EAM (force field) predicts that a (110) slab of Ni2Ti13 (P-1, No. 2) (thickness t = 8.3 Å) has an E_surf of 1.51 J/m^2.
LAK gives a (10-10) slab of D019 AlTi3 (thickness t = 4.9 Å) (remark: doubtful: it includes the strain energy of another functional's geometry) an E_surf of 2.18 J/m^2.
r2SCAN meta-GGA gives Co_Mn in G-phase Al12Mn (substitution level 1/4) a density of states within about 0.4 eV of the Fermi energy of 0.282 states/eV per atom.
HISS predicts that CoSiV (R-3m, No. 166) has an effective mass of electrons of 3.75 m0.
r2SCAN meta-GGA predicts that a (110) slab of O3ReSr (C2/m, No. 12) (thickness t = 15.6 Å) has an ionization potential (IP) of 3.49 eV.
PET-MAD-S 1.6 (machine-learned potential) predicts that neutral Ti_W (next to 4 Ti and 4 W) in Ti3W5 (C2/m, No. 12) (W-rich limit, 24-atom supercell) has an E_form of 0.25 eV.
WC predicts that a (110) slab of BaCsH6Ir (F-43m, No. 216) (thickness t = 5.8 Å) (remark: doubtful: it includes the strain energy of another functional's geometry) has an E_surf of 0.18 J/m^2.
r2SCAN+D3(BJ) predicts that a nanosheet of Ge2S5Se5Sn3 (Cm, No. 8) (1-layer slab) has a cleavage energy of 0.31 J/m^2.